DFT results

Calculations on an O vacancy near the interface of m-ZrO₂(001) on a-SiO₂ (1.5 Å into the monoclinic ZrO2 from interface 1, at a site bonded to 3 Zr) with HISS (remark: one site in one model; the same calculation in HSE06 missed its lab check) yield an effective correlation energy U (negative for negative-U behavior), charge state 0 of 0.88 eV and an effective correlation energy U (negative for negative-U behavior), charge state -1 of 0.96 eV. Calculations on a C vacancy near the interface of SiO2 on 4H-SiC(11-20) (3.8 Å into the 4H-SiC from interface 1, at a site bonded to 4 Si) with HSE06 (remark: one site in one model; this method missed its lab check) yield an effective correlation energy U (negative for negative-U behavior), charge state +1 of 0.15 eV, an effective correlation energy U (negative for negative-U behavior), charge state 0 of 1.17 eV and an effective correlation energy U (negative for negative-U behavior), charge state -1 of 0.00 eV. With HSE06, we obtain for N on O's site in amorphous InGaZnO4 of low density (4.75 g/cm³) (at an O site originally bonded to Ga at 1.84 Å, In at 2.04 Å, In at 2.11 Å) (remark: a learned potential made the glass; not checked against measurements, and a related check on crystals missed; a single hole may be bound too weakly; one site in one model) an effective U of the defect of 0.88 eV. With r2SCAN, we obtain for H_i near the a-HfO₂/a-SiO₂ interface (2.5 Å into the amorphous SiO2 from interface 2, bonded to 1 O at charge +1, bonded to 1 Si at charge -1) (remark: one site in one model; includes a wider rearrangement of the stack; the H stays a proton, with its electrons on the stack's own atoms; not converged with the cell's size; the same calculation in HSE06 missed its lab check) an effective correlation energy U (negative for negative-U behavior), charge state 0 of -2.71 eV. With HISS, we obtain for interstitial H near the interface of GeO2 on Ge(001) (3.7 Å into the amorphous GeO2 from interface 1, bonded to 1 O at charge +1, bonded to 1 O at charge -1) (remark: one site in one model; the H stays a proton, with its electrons on the stack's own atoms; the same calculation in HSE06 missed its lab check) an effective correlation energy U (negative for negative-U behavior), charge state 0 of 0.15 eV. With DD-PBE0, we obtain for O_i defect in amorphous In-Ga-Zn oxide, cation ratio In:Ga:Zn = 3:2:1 (at a site where it rests at charge 0 as a peroxide ion, with O bonded to Ga at 1.86 Å, In at 2.18 Å, and O bonded to Ga at 2.16 Å, In at 2.17 Å) (remark: a learned potential made the glass; not checked against measurements, and a related check on crystals missed; a single hole may be bound too weakly; one site in one model; includes a lasting rearrangement of the glass) an effective U of the defect of -0.80 eV. With DD-PBE0, we obtain for substitutional N at the O site in a-InGaZnO with In:Ga:Zn = 2:1:1 (at an O site originally bonded to In at 2.10 Å, In at 2.17 Å, In at 2.19 Å, In at 2.38 Å) (remark: a learned potential made the glass; not checked against measurements, and a related check on crystals missed; a single hole may be bound too weakly; one site in one model; includes a lasting rearrangement of the glass) an effective U of the defect of -0.09 eV. With HISS, we obtain for interstitial oxygen near the interfaces of a HfO₂/SiO₂ bilayer dielectric on Si(110) (0.7 Å into the amorphous SiO2 from interface 3, the second interface of SiO2 with HfO2, bonded to 1 Hf + 1 O at charge 0, bonded to 3 Hf at charge -2) (remark: one site in one model; a lower state of another sort isn't counted; the defect moves or rebonds away from this site; its depth differs with its charge; the same calculation in HSE06 missed its lab check) an effective correlation energy U (negative for negative-U behavior), charge state -1 of -0.33 eV. Calculations on an O_3≡Si• defect near the SiO₂/Si(111) interface (model 2) (1.2 Å into the amorphous SiO2 from interface 1) with r2SCAN (remark: one site in one model; a nearby site is lower; a lower state of another sort isn't counted; the same calculation in HSE06 missed its lab check) yield an effective correlation energy U (negative for negative-U behavior), charge state 0 of 1.34 eV. With HSE06 (relaxed in HSE06), we obtain for an O₂ molecule at an interstitial site in amorphous InGaZnO with an In:Ga:Zn ratio of 2:3:1 (at a site beside a void where it rests at charge 0 as a triplet O2 molecule, with O bonded to no metal, and O bonded to no metal) (remark: a learned potential made the glass; not checked against measurements, and a related check on crystals missed; one site in one model) an effective U of the defect of -0.02 eV. With HISS, we obtain for substitutional N at the O site in a-InGaZnO with In:Ga:Zn = 3:1:2 (at an O site originally bonded to Zn at 1.93 Å, Zn at 1.94 Å, In at 2.05 Å) (remark: a learned potential made the glass; not checked against measurements, and a related check on crystals missed; a single hole may be bound too weakly; one site in one model) an effective U of the defect of 1.14 eV. With HSE06 (relaxed in HSE06), we obtain for interstitial O in amorphous Ga-Zn oxide (Ga:Zn = 5:1) (at a site where it rests at charge 0 as a peroxide ion, with O bonded to Ga at 1.94 Å, Ga at 2.03 Å, and O bonded to Ga at 1.91 Å, Ga at 2.08 Å) (remark: a learned potential made the glass; not checked against measurements, and a related check on crystals missed; one site in one model; a lower form of another sort isn't counted) an effective U of the defect of -0.94 eV. With HISS, we obtain for an N vacancy near the interface of Si2N2O on Si(001) (4.6 Å into the amorphous Si2N2O from interface 2, at a site bonded to 3 Si) (remark: one site in one model; the same calculation in HSE06 missed its lab check) an effective correlation energy U (negative for negative-U behavior), charge state 0 of -0.93 eV. Calculations on oxygen vacancy near the a-Al₂O₃/a-InGa₃Zn₂O₈ interface (0.3 Å into the amorphous InGa3Zn2O8 from interface 1, at a site bonded to 1 Al + 1 Ga + 1 Zn) with HISS (remark: one site in one model; includes a wider rearrangement of the stack; not converged with the cell's size; a lower structure may be missing; the same calculation in HSE06 missed its lab check) yield an effective correlation energy U (negative for negative-U behavior), charge state +1 of -1.75 eV. Calculations on substitutional N on the O site in amorphous In-Ga-O (In:Ga = 2:1) (at an O site originally bonded to Ga at 1.85 Å, In at 2.17 Å, In at 2.18 Å, Ga at 2.23 Å) with DD-PBE0 (remark: a learned potential made the glass; not checked against measurements, and a related check on crystals missed; a single hole may be bound too weakly; one site in one model) yield an effective U of the defect of -0.26 eV. Calculations on O_i defect in amorphous In-Ga-Zn oxide, cation ratio In:Ga:Zn = 2:1:3 (at a site where it rests at charge 0 as a peroxide ion, with O bonded to Ga at 1.91 Å, In at 2.38 Å, and O bonded to Zn at 2.01 Å, Zn at 2.02 Å, Zn at 2.15 Å) with HISS (remark: a learned potential made the glass; not checked against measurements, and a related check on crystals missed; a single hole may be bound too weakly; one site in one model; includes a lasting rearrangement of the glass) yield an effective U of the defect of -1.76 eV. With HSE06, we obtain for a Si dangling bond (backed by three Si) near the interface of HfO2 on Si(001) (0.6 Å into the Si from interface 1, the upper (001) face of Si against HfO2) (remark: one site in one model; a nearby site is lower; a lower state of another sort isn't counted; this method failed its lab check) an effective correlation energy U (negative for negative-U behavior), charge state 0 of 0.80 eV. Calculations on an interstitial H atom near the interface of a Si₃N₄ layer on Si(001) (1.6 Å into the Si from interface 2, bonded to 2 Si at charge +1, bonded to 1 Si at charge -1) with TASK (remark: one site in one model; the same calculation in HSE06 missed its lab check) yield an effective correlation energy U (negative for negative-U behavior), charge state 0 of -0.31 eV. With HISS, we obtain for a defect of charge +2 consisting of holes self-trapped as a peroxide in an amorphous oxide of indium, gallium and zinc in the atomic ratio 3:1:1 (on atoms within a few Å of an O site at the top of the valence band, originally bonded to Zn at 1.88 Å, Zn at 1.97 Å, In at 2.09 Å) (remark: a learned potential made the glass; not checked against measurements, and a related check on crystals missed; a single hole may be bound too weakly; one site in one model) an effective U of the defect of -0.50 eV. With r2SCAN, we obtain for a single silicon vacancy near the boundary between SiO₂ and (001) Si₀.₇₅Ge₀.₂₅ epitaxially strained to Si (0.6 Å into the Si0.75Ge0.25 from interface 2, at a site bonded to 2 O + 2 Si) (remark: one site in one model; includes a wider rearrangement of the stack; not converged with the cell's size; the same calculation in HSE06 missed its lab check) an effective correlation energy U (negative for negative-U behavior), charge state 0 of 1.54 eV and an effective correlation energy U (negative for negative-U behavior), charge state -1 of -0.81 eV. With HSE06, we obtain for O_i defect in amorphous In-Ga-Zn oxide, cation ratio In:Ga:Zn = 4:2:3 (at a site where it rests at charge 0 as a peroxide ion, with O bonded to Zn at 1.91 Å, Zn at 2.05 Å, and O bonded to In at 2.13 Å, In at 2.28 Å, In at 2.52 Å) (remark: a learned potential made the glass; not checked against measurements, and a related check on crystals missed; a single hole may be bound too weakly; one site in one model) an effective U of the defect of -1.54 eV. Calculations on an interstitial O2 molecule in amorphous In-Ga oxide (In:Ga = 3:1) (at a site beside a void where it rests at charge 0 as a triplet O2 molecule, with O bonded to no metal, and O bonded to In at 2.49 Å) with DD-PBE0 (remark: a learned potential made the glass; not checked against measurements, and a related check on crystals missed; one site in one model) yield an effective U of the defect of 0.36 eV. With TASK, we obtain for a Si vacancy near the interface of pseudomorphic Si₀.₇₅Ge₀.₂₅ on Si(001) (4.8 Å into the Si0.75Ge0.25 from interface 1, at a site bonded to 4 Si) (remark: one site in one model; a nearby site is lower; a lower state of another sort isn't counted; includes a wider rearrangement of the stack; the same calculation in HSE06 missed its lab check) an effective correlation energy U (negative for negative-U behavior), charge state -1 of 0.05 eV. With HSE06, we obtain for substitutional N at the O site in a-InGaZnO with In:Ga:Zn = 2:1:2 (at an O site originally bonded to Ga at 1.82 Å, Ga at 1.85 Å, Zn at 1.98 Å) (remark: a learned potential made the glass; not checked against measurements, and a related check on crystals missed; a single hole may be bound too weakly; one site in one model) an effective U of the defect of 0.05 eV.